| crystal | symmetry | system | method | energy of formation [eV] |
|---|---|---|---|---|
| Ga9NAs8 | P31m | neutral As interstitial, 36-atom cell, from the pure elements | r2SCAN | 2.14 |